Simulation summary

- hexagonal SrSeHBr (P6_3mc): r2SCAN+rVV10 net spin moment 0.00 μ_B/atom
- Mg5PbBi2 (I-4m2): r2SCAN meta-GGA net spin moment 0.00 μ_B/atom
- trigonal Hf2SeS3 (P-3m1): rev-vdW-DF2 net spin moment 0.00 μ_B/atom
- AuCu3-type Sn3Y (Pm-3m): r2SCAN meta-GGA net spin moment 0.00 μ_B/atom